Calculated properties

AlIn3P2O10 (space group P1) was studied in revPBE+D3(BJ) (remark: doubtful: it includes the strain energy of another functional's geometry), where its enthalpy of mixing ΔH_mix from the P-1 end members In2PO5 and Al2PO5 equals 27.85 meV/atom.